{"compound": "Rb2K2AuBr2Cl", "space_group": "P2/m", "method": "HSE06 hybrid DFT", "theoretical band gap [eV]": 3.76}
{"compound": "YScGe2", "space_group": "Pmc21", "system": "(110) surface, 9.4 Å film", "method": "HSE06 hybrid DFT", "theoretical band gap [eV]": 0.00}
{"compound": "CrB-type ScGa", "method": "WC", "theoretical band gap [eV]": 0.00}
{"compound": "La₂TaNbO₈", "space_group": "Cm, No. 8", "method": "HSE06 hybrid DFT", "theoretical band gap [eV]": 4.59}
{"compound": "Ti3W3Al2", "space_group": "R32", "system": "(10-10) surface, 8.2 Å film", "method": "optB88-vdW", "theoretical band gap [eV]": 0.00}
{"compound": "In4GaAs3Sb2", "space_group": "R3m", "system": "(11-20) surface, 6.6 Å film", "method": "HSE12+SOC", "theoretical band gap [eV]": 0.98}
{"compound": "MgCuP (101̄0)", "space_group": "P6₃mc, No. 186", "system": "10.2 Å thick layer", "method": "r2SCAN+D3(BJ)-ATM", "remark": "doubtful: the cells may differ in a second way, such as a distortion that only some of them made, so their differences needn't come from the stated change", "theoretical band gap [eV]": 0.00}
{"compound": "Sc₄InGaN₂ (112̄0)", "space_group": "P6̄m2, No. 187", "system": "6.4 Å thick layer", "method": "HISS", "theoretical band gap [eV]": 0.00}
{"compound": "Pd₈GaGe₂ (0 0 1)", "space_group": "Immm, No. 71", "system": "17.4 Å thick layer", "method": "HSE06 hybrid DFT", "theoretical band gap [eV]": 0.00}
{"compound": "Sn2TiS4TeSe", "space_group": "Cm", "method": "r2SCAN+rVV10", "theoretical band gap [eV]": 0.00}
{"compound": "RbMgBi (1 0 0)", "space_group": "P4/nmm, No. 129", "system": "7.4 Å thick layer", "method": "r2SCAN meta-GGA", "theoretical band gap [eV]": 0.68}
{"compound": "La₃Cu₂Sn₂ (1 0 0)", "space_group": "Immm, No. 71", "system": "4.4 Å thick layer", "method": "HSE06 hybrid DFT", "theoretical band gap [eV]": 0.00}